DFT results

- Bi<sub>2</sub>S<sub>2</sub>Se (space group Pnma): vdW-DF-cx total magnetic moment per atom 0.0 μB per atom
- alpha-tungstia (space group P4/ncc): r²SCAN total magnetic moment per atom 0.0 μB per atom